Calculations on Ga on Hf's site next to N on O's site in HfZrO4 (space group Pc) (polar orthorhombic phase, Hf and Zr in alternate (001) planes, charge +3, spin 1/2, on the O site with 1 Hf and 2 Zr at a mean 2.11 Å, about C1 symmetry, nucleus: Zr with 7 O at 2.03 to 2.36 Å, 3.31 Å from the atom with the most spin) with DD-PBE0 on HSE06 geometries (remark: the isotropic part lacks core polarization) yield a ⁹¹Zr anisotropic hyperfine coupling constant b (A∥ = a + 2b) of -1.98 MHz.